Calculated properties

| compound | symmetry | case | functional | remark | result |
|---|---|---|---|---|---|
| near-interface C dangling bond (three C–Si back bonds) in Al2O3/4H-SiC(0001) after F addition | - | 1.0 Å into the 4H-SiC from interface 2, the C face, (000-1), of 4H-SiC against Al2O3 | HISS | one site in one model; the site was built around H, so may be tight; a lower structure may be missing; not checked against measurements | defect passivation energy (products minus reactants) for a molecular F2 reservoir, with EF midway between the VBM and CBM of 4H-SiC -4.44 eV; passivation reaction energy (negative if exothermic) from HF, releasing 1/2 H2 (Fermi level at mid-gap of 4H-SiC) -1.40 eV |
| a-InGaZnO (In:Ga:Zn = 2:1:2) | - | O atom (bonded to 3 Zn; 3.94 Å from the defect) at interstitial H (charge +1; as a hydroxyl; nearest metals In at 2.5 Å, Ga at 2.7 Å, In at 2.7 Å, In at 2.9 Å and Ga at 2.9 Å) | DFT-r2SCAN | such values missed their lab check; a learned potential made the glass | C_Q (e²qQ/h) of ¹⁷O 3.72 MHz; quadrupole asymmetry parameter η 0.43 |
| N-transfer step from adsorbed N2O to the Ir(111) surface, N2O* → NO* + N* | - | - | rev-vdW-DF2 | this method missed its lab check | activation energy from the adsorbed reactant 0.31 eV; transition-state energy relative to the gas-phase reactant -0.25 eV |
| the gas-phase reaction As(OtBu)3 → As(OtBu)2 + OtBu | - | - | PBE0-D3(BJ) | not checked against measurements | bond strength as the dissociation enthalpy at T = 298 K 306.1 kJ/mol; entropy of reaction at 298 K and 1 bar 208 J/(mol K) |
| bare CoSi2(111), ending in a Si-Co-Si trilayer | - | surface Co atom (bonded to 7 Si, and to Si of the adsorbate; 0.4 Å below the adsorbate-free surface's top heavy atom) beside reacted SiH(NMe2)3 (split into C6H18N3Si (on Co and Si) and H (on Co)), coverage 0.91 per nm² | RPBE ΔSCF on r2SCAN+rVV10 geometries | its lab check passed, but had no case like this; its calibration, in a metal, may not carry over; other products may be lower | Co 2p3/2 XPS peak position on a Fermi-referenced binding-energy scale calibrated with one measured line 778.91 eV |
| amorphous oxide of In and Zn in the atomic ratio 1:1 | - | O atom (bonded to 3 In; to 3 In and 1 Zn without the defect; 2.93 Å from the defect) at interstitial H (charge +1; as a hydroxyl; nearest metals Zn at 2.4 Å, In at 2.5 Å, Zn at 2.6 Å, In at 2.6 Å and In at 2.7 Å) | DFT-r2SCAN | such values missed their lab check; a learned potential made the glass | C_Q (e²qQ/h) of ¹⁷O 4.12 MHz; quadrupole asymmetry parameter η 0.57 |
| clean TiN(100) | - | reaction AlHMe2 → C2H6Al* + H* (by C-H scission, with the H going to the surface's N; AlHMe2 = hydridodimethylaluminium), 1.16 nm² cell, gas at 10 Pa | transition-state theory on optB88-vdW//r2SCAN+rVV10 | r2SCAN+rVV10 missed its lab check on sticking probabilities; with estimated vibrations | log10(k/s⁻¹) from the adsorbed state at 250 °C -1.5 |
| t-ZrO2:Sr (P42/nmc) with 3.12% Sr on the cation sublattice and 1.56% charge-compensating V_O on the O sublattice | - | clamped to the polar phase's (001) plane at -1% biaxial strain, in its own lowest orientation, one quasi-random Zr31SrO63 cell | DFT-PBEsol | the same calculation in r2SCAN+rVV10 missed its lab check | relative energy with respect to the ferroelectric Pca2_1 film 19.1 meV per formula unit |
| interstitial H in amorphous In-Ga-Zn oxide (In:Ga:Zn = 5:1:3) | - | 168-atom sample no. 5, Fermi level at the conduction band minimum, against ½H2 | DD-PBE0 | a learned potential made the glass; the activation energy is too high, to judge by measurements | formation energy of the most stable site plus percolation barrier for migration, charge +1 0.34 eV |
| atomic oxygen adsorbed on rhodium (111) with oxygen preadsorbed at 10.2 atoms/nm² | - | 1.57 nm² cell | r2SCAN+rVV10//rev-vdW-DF2 | the same calculation in rev-vdW-DF2 missed its lab check on clean surfaces; the slab's lower magnetic state isn't used | formation energy w.r.t. H2O(g) + H2(g) 1.00 eV |
| *CH2C(C)CH → *CH2CC + *CH on the Al-terminated (100) facet of RuAl | - | - | rev-vdW-DF2 | not checked against measurements | reaction energy for separately adsorbed reactants and products 0.21 eV |
| CH2C(C)CC(CH)CH* → CH2C(C)CCCH* + CH* on Ru(10-15) | - | - | RPBE//rev-vdW-DF2 | not checked against measurements | reaction energy for separately adsorbed reactants and products -1.01 eV |
| diamond cubic Si | Fd-3m | C on Si's site next to interstitial C, charge 0, spin 1, about D2d symmetry, nucleus: Si with 4 Si at 2.35 Å, 3.43 Å from the atom with the most spin, mean of 8 alike | r2SCAN on HSE06 geometries | the isotropic part lacks core polarization | isotropic hyperfine constant a(²⁹Si) -18.4 MHz; ²⁹Si anisotropic HFCC A_aniso (A∥ = A_iso + 2A_aniso) -2.26 MHz |
| production of NSi2H6⁻ plus AlCl2 by dissociative attachment of a free electron to vapor-phase AlCl2(NSi2H6) | - | - | r2SCAN-D4//ωB97X-D3(BJ) | not checked against measurements | thermodynamic threshold (T = 0 K) 1.62 eV |
| intermediate of the gas-phase ligand exchange Ru(Me-amd)2(CO)2 + Si2H6 → RuH(Me-amd)(CO)2 + CH3NC(CH3)N(CH3)SiH2SiH3 | - | singlet, with both the old and the new bonds; Me-amd: N,N'-dimethylacetamidinate | ωB97X-D3(BJ) | - | ΔS(298 K, 1 bar) relative to separated reactants -208.9 J/(mol K); additional inter-reactant Ru–Si bond distance 2.71 Å; MBO of the extra Ru–Si bond between the two reactants 0.36; net charge of the first reactant fragment from Hirshfeld population analysis 0.24 e |
| perovskite SrTiO3 with 1 Ti replaced by Zr in a supercell of 4 formula units | - | (001) film at -2% biaxial strain, space group P4 | r2SCAN+rVV10 | not checked against measurements; for one orientation of the dopants | strain energy E_strain relative to the zero-stress cell 22.2 meV per formula unit; mean in-plane stress (positive for tension) -4.4 GPa |